crystal, space group, theory, result, experimental value
lanthanum scandium zirconium arsenide La2ScZrAs4, P2/m, r²SCAN, volume-normalized absorption cross section of a small nanosphere in water (400–700 nm) 12 μm²/μm³; volume-normalized absorption cross section of a small nanosphere in water (700–1350 nm) 4.6 μm²/μm³, -
intermetallic TiCoNi2, I4/mmm, r²SCAN, V/N 11.6 Å^3/atom, -
intermetallic Sc4CoCu2Zn, R-3m, r²SCAN, zinc 3d occupation number per atom 9.9; occupied Zn 3d band centre relative to E_F -7.29 eV, -
neptunium arsenide Np3As4, I-43d, r²SCAN, magnetic moment per atom 0.00 μ_B/atom, saturation moment per atom 0.57 μB (magnetization)
Mg1 P4 Si2 Zn1, I-4, r²SCAN, E_form -0.45 eV per atom, -
manganese scandium titanium oxide MnSc2TiO6, R3, r2SCAN+U, elastic tensor component C11 312 GPa; elastic tensor component C12 157 GPa; elastic tensor component C13 108 GPa; elastic tensor component C33 251 GPa; elastic tensor component C44 71.8 GPa; elastic tensor component C14 14.2 GPa, -
C13H15IO4, P1, r2SCAN+rVV10, V/N 9.4 Å^3/atom, -
cesium holmium thulium selenide Cs3HoTm2Se6, C2/m, r2SCAN+rVV10, V/N 31.1 Å^3/atom, -
intermetallic Cu3Au4Ga2, C2/m, r²SCAN, free-carrier plasma energy without interband screening 7.74 eV; smallest principal value of unscreened ħω_p 7.03 eV; plasmonic quality factor −ε_1/ε_2 at 633 nm 1.3; fraction of incident sunlight absorbed by an opaque specimen 23 %; T_lum (film thickness 10 nm) 37 %; width of the hyperbolic region 0.00 eV, -
platinum aluminum boride Pt3AlB, R-3c, r²SCAN, modulus of rigidity (G) 56.0 GPa; Young's modulus (Y) 155 GPa; lateral contraction ratio ν 0.38; calculated density 15.2 g cm⁻³; bulk modulus 216 GPa; universal anisotropy index (5G_V/G_R + K_V/K_R − 6) 1.5, -
ZnB2O4, C2/c, r²SCAN, hole effective mass at 8° from the a axis 1.4 mₑ; effective hole mass parallel to b 1.9 mₑ; hole effective mass m_h* at 8° from the (001) normal 4.1 mₑ, -
intermetallic PdAu2Bi6, P21/c, r2SCAN+rVV10, ρ × λ (worst axis) 23.3 ×10⁻¹⁶ Ω m², -